Crystal; Space group; System; Theory; Remark; ΔE_f [eV]
Pd2 Sb1 Te3; P-3, trigonal; neutral Te-on-Pd antisite defect (next to 2 Sb and 4 Te), 36-site supercell, all Δμ = 0 relative to the elemental phases; MS-B86bl; doubtful: it includes the strain energy of another functional's geometry; 1.55
C2 Ge2 Nb3 Ti1; P3m1, trigonal; neutral Ti interstitial, 32-site supercell, all Δμ = 0 relative to the elemental phases; DFT-LDA; doubtful: it includes the strain energy of another functional's geometry; 1.23
Ge1 Pt1 Te1; Pca2₁, orthorhombic; neutral Pt-on-Ge antisite defect, 24-site supercell, all Δμ = 0 relative to the elemental phases; PET-OMAD-S (machine-learned potential); -; 2.27
Al3 Au8 La3; P-1, triclinic; neutral Au vacancy defect (site 4 of 4), 28-site supercell, all Δμ = 0 relative to the elemental phases; WC; doubtful: it includes the strain energy of another functional's geometry; 1.85
As3 La8 Se5; R-3m, rhombohedral; neutral Se vacancy defect (site 1 of 3), 32-site supercell, all Δμ = 0 relative to the elemental phases; HSE; doubtful: it includes the strain energy of another functional's geometry; 4.86
anti-CdCl2-type diyttrium carbide; -; neutral O interstitial defect, supercell of 36 atoms, under carbon-rich conditions; optPBE-vdW; doubtful: it includes the strain energy of another functional's geometry; -6.36
Zr6MnIn2; P-62m; neutral Zr interstitial, 27-atom cell, from the pure elements; GGA-PBEsol; -; 3.03
Ir4 Mg2 Si4 Sr1; I-42m, tetragonal; neutral Ir vacancy defect, 33-site supercell, all Δμ = 0 relative to the elemental phases; PET-OMat-S (machine-learned potential); -; 2.52
Ga8 N7 P1; Cm, monoclinic; neutral N vacancy defect (site 4 of 5), 32-site supercell, all Δμ = 0 relative to the elemental phases; optB86b-vdW; doubtful: it includes the strain energy of another functional's geometry; 2.87
F1 H4 Na5; R-3m, rhombohedral; neutral H vacancy defect (site 2 of 2), 40-site supercell, all Δμ = 0 relative to the elemental phases; r²SCAN; -; 1.31
La8 Pd5 Pt1; I-4, tetragonal; neutral La vacancy defect (next to 2 Pd and 1 Pt), 28-site supercell, all Δμ = 0 relative to the elemental phases; MACE-MPA-0 (machine-learned potential); -; 1.63
IrAsTe; P21/c; neutral Ir vacancy, 24-atom cell, from the pure elements; PET-OMat-S (machine-learned potential); -; 2.74
La2Rh3Ge; P63/mmc; neutral Rh vacancy, 36-atom cell, from the pure elements; r²SCAN; -; 1.85
B1 Cu2 Rh4 Sc2; I4/mmm, tetragonal; neutral Sc-on-Cu antisite defect, 36-site supercell, all Δμ = 0 relative to the elemental phases; GGA-PBEsol; -; -0.10
Ag1 Ba1 La1 S3; C2/m, monoclinic; neutral Ba-on-La antisite defect, 36-site supercell, all Δμ = 0 relative to the elemental phases; WC; doubtful: it includes the strain energy of another functional's geometry; 1.86
Ge6 S1 Se4 Te1; P3m1, trigonal; neutral Se-on-Ge antisite defect (site 6 of 6), 48-site supercell, all Δμ = 0 relative to the elemental phases; N12; doubtful: it includes the strain energy of another functional's geometry; 2.02
VSe₂ (vanadium diselenide); -; neutral Se vacancy defect in a sheet, supercell of 36 atoms, under vanadium-rich conditions; optPBE-vdW; doubtful: it includes the strain energy of another functional's geometry; 0.82
Sc8 Ta1; I4/mmm, tetragonal; neutral H interstitial defect, supercell of 27 atoms, under tantalum-rich conditions; HSE; doubtful: it includes the strain energy of another functional's geometry; -0.71
Pb7 S1 Se4 Te2; C2/m, monoclinic; neutral Li interstitial defect, 42-site supercell, all Δμ = 0 relative to the elemental phases; MACE-MPA-0 (machine-learned potential); -; -0.91
Hf1 Mg1 Rh4 Zn2; P4/mmm, tetragonal; neutral Rh-on-Mg antisite defect, 32-site supercell, all Δμ = 0 relative to the elemental phases; vdW-DF3-opt2; doubtful: it includes the strain energy of another functional's geometry; 1.86
Ag1 In1 Pd2 Sc4; R-3m, rhombohedral; neutral Sc vacancy defect (8-fold site), 32-site supercell, all Δμ = 0 relative to the elemental phases; r2SCAN+SOC; doubtful: it includes the strain energy of another functional's geometry; 1.92
S5 Se3 Sn2 Ti2; Cm, monoclinic; neutral S vacancy defect (site 3 of 4), 24-site supercell, all Δμ = 0 relative to the elemental phases; DFT-LDA; doubtful: it includes the strain energy of another functional's geometry; 0.95
Cd6 S1 Se2 Te3; P-4m2, tetragonal; neutral Cd vacancy defect (site 1 of 3), 24-site supercell, all Δμ = 0 relative to the elemental phases; HSE; doubtful: the cell, or its vacuum, may be too small for this result; 2.65
Ge2 S1 Te1; Cc, monoclinic; neutral Te interstitial, 32-site supercell, all Δμ = 0 relative to the elemental phases; DFT-LDA; doubtful: it includes the strain energy of another functional's geometry; 1.67